First-principles data

With RPBE ΔSCF on r2SCAN+rVV10 geometries, we obtain for a surface Ta atom (bonded to 5 N, and to N of the adsorbate; 0.3 Å below the adsorbate-free surface's top heavy atom; Ta-N 2.21 to 2.48 Å, Ta-adsorbate N 1.99 Å; one of 2 alike) beside reacted W(NtBu)2(NMe2)2 (split into C10H24N3W (on N and Ta) and C2H6N (on Ta)) on TaN(100) (cubic, clean, distorted) (adsorbed at a surface density of 0.65 × 10¹⁴ per cm²) (remark: its lab check passed, but had no case like this; the thin slab distorts; the surface is metastable, as it has a lower form; the slab is probably too thin, so it may be 0.4 eV off; other products may be lower) a Ta 4f7/2 binding energy shift relative to the substrate peak of 0.04 eV.